First-principles data

## amorphous RuO<sub>2</sub> film on Ru(0001) bearing 3.8 OH/nm² (model of the native oxide on Ru), reaction C2H3O2* → CH3* + CO2 at a full inhibitor layer of acetic acid (bound by AcOH + OH* → C2H3O2* + H2O; 3.8 per nm²), 1.57 nm² of surface per supercell
transition-state theory on optB88-vdW//r²SCAN+rVV10 results
remark: r2SCAN+rVV10 missed its lab check on layers' densities and losses; a higher saddle may lie on the way; a structure isn't fully relaxed; its electronic state is in doubt; one patch of a glass that a learned potential made
Arrhenius activation energy of the forward reaction (250 °C): 1.88 eV
log10 of the rate constant of the forward reaction in s⁻¹ (250 °C): -4.5
log10 of the reverse rate constant in s⁻¹ (250 °C): 4.5

## bare Pt(111), reaction C4H7O* → C4H6O + H* at a full inhibitor layer of butanal (bound by butanal → C4H7O* + ½ H2; 5.4 per nm²), 1.67 nm² cell
transition-state theory on rev-vdW-DF2//r²SCAN+rVV10 results
remark: r2SCAN+rVV10 missed its lab check on layers' densities and losses; the reference surface relaxed to a lower form
Arrhenius activation energy of the forward reaction (250 °C): 0.91 eV
log10 of the rate constant of the forward reaction in s⁻¹ (250 °C): 4.0
log10 of the reverse rate constant in s⁻¹ (250 °C): 7.2